[DFT-PBEsol] Ni8AuInSn2 (space group P3m1, No. 156), at 4 gigapascals: density of electronic states g(E) within roughly 0.4 eV on either side of the Fermi level = 0.845 states/eV per atom
[DFT-r2SCAN] Zr4Si4Te2SeS (space group Aem2): density of electronic states g(E) within roughly 0.4 eV on either side of the Fermi level = 0.170 states/eV per atom
[MS-PBEl] Co2Cu3NiAl6 (space group Pm, No. 6): density of electronic states g(E) within roughly 0.4 eV on either side of the Fermi level = 0.367 states/eV per atom
[TASK] Nb2AlW12 (space group I4/m, No. 87): density of electronic states g(E) within roughly 0.4 eV on either side of the Fermi level = 0.528 states/eV per atom